A Sb_Si center (next to 3 Co, 5 Sc and 1 Si) in Sc3Co2Si3 (space group Cmcm) (site fraction 1/18) was studied in HSE06, where its energy of substitution equals 0.56 eV.
A Cd_In center (next to 10 In and 2 Y) in YIn7 (space group Fm-3m) (site fraction 1/28) was studied in HSE06, where its energy of substitution equals 0.12 eV.
The (001) surface of rock salt strontium polonide (10.1-Å-thick slab) was studied in r2SCAN+SOC, where its γ_surf equals 0.31 J/m2.
The (10-10) surface of Ni6Ge2Si (space group P-62m) (22.2-Å-thick slab) was studied in HSE06, where its E_vac − EF equals 4.86 eV.
Cs2PbSn2Te4 (space group C2/m) was studied in PET-MAD-S 1.6 (machine-learned potential) (remark: without LO-TO splitting), where its highest optical phonon frequency at Γ equals 156 cm-1.
A F_O center (next to 2 Ti) in ordered PbZr0.5Ti0.5O3 (space group Pmm2) (8.33% F doping) was studied in PBEsol, where its net spin magnetic moment per cell equals 0.957 Bohr magnetons and its max. atomic spin moment ms equals 0.485 Bohr magnetons.
Within r2SCAN+SOC, a neutral v_Pt center in PtAgF6 (space group P-31c) (48-atom supercell, elemental reference states) is found to have a defect formation energy of 7.82 eV.
YMnGeO5 (space group P-1) was studied in LDA, where its max. atomic spin moment ms equals 3.733 Bohr magnetons.
Within SevenNet-l3i5 (machine-learned potential), a neutral Ge vacancy (next to 4 Ge) in SnGe2C (space group P-6m2) (32-atom cell, from the pure elements) is found to have a defect formation energy of 0.19 eV.
Within r2SCAN+rVV10, Co2B2O5 (space group P-1) is found to have a max. atomic spin moment ms of 2.657 Bohr magnetons.
Within HSE06, the (11-20) surface of CoAs2O6 (space group P-31m) (9.6-Å-thick slab) (remark: not the ground state) is found to have a nearest-neighbor distance averaged over all atoms of 1.795 Å, a slab thickness between the outermost nuclei of 9.150 Å and a separation of the closest pair of atoms of 1.681 Å.
TaPt8 (space group I4/mmm) was studied in r²SCAN, where its average DOS within approximately ±0.4 eV of the Fermi level equals 0.767 states/eV per atom.
CoPtSi2 (space group P21) was studied in MACE-MPA-0 (machine-learned potential), where its volume equals 12.7 A^3/atom.
A (110) surface slab of LaPt (~13 Å thick, outermost La replaced by Sc) was studied in BLYP, where its average DOS within approximately ±0.2 eV of the Fermi level equals 0.627 states/eV per atom.
A Cu_Pd center (12-fold site) in YPd5Si (space group P4/mmm) (site fraction 1/20) was studied in r²SCAN, where its energy of substitution equals 1.20 eV.
Within LDA, CaYCuTe3 (space group P21/m) is found to have a direction-averaged hole mass mh (harmonic mean) of 0.414 mₑ.